DFT results

crystal, system, functional, remark, transition-state Hirshfeld charge of the reacting hydrogen atom [e], position of the slab's highest filled level on the vacuum scale following the reaction and release of any volatile product [eV], "lowest unoccupied energy level of the product slab with respect to vacuum, without any gaseous by-product [eV]", "Δμz per cell (z outward, surface after the step minus surface before, any gaseous product removed) [e Å]"
OH-functionalized amorphous SiO2 (4.1 groups/nm²), "reaction O-H* + Si3H8 → O-SiH2(SiH3)* + SiH4 (first ligand exchange), 1.45 nm² cell", r2SCAN+rVV10, one patch of a glass that a learned potential made, 0.10, -7.65, -2.03, -0.08